First-principles data

Within LDA, Al1 Cd4 In1 Pt2 [P-6m2] is found to have a calculated energy gap of 0.00 eV.
Br5 Cs1 In1 Rb1 [Pmmm] was studied in PBEsol, where its maximum phonon frequency at Γ (simulation cell) equals 194.5 cm^-1.